1. antipolar Pbca ZrO2 (001) slab in vacuum (6 cation layers), indexed to 10.1 Å × 5.3 Å × 5.1 Å, uncovered surfaces, 1 Al for Zr and 1 H_i per 53 Å² of cell area, dopants in the subsurface cation layer: PBEsol on r2SCAN+rVV10 geometries (remark: not checked against measurements; includes a lasting rearrangement of the host) ΔE_sol(Al) (corundum + H2O in, monoclinic ZrO2 out) -0.224 eV per Al, change in E_vac(dopant side) − E_vac(far side) due to doping 1.11 eV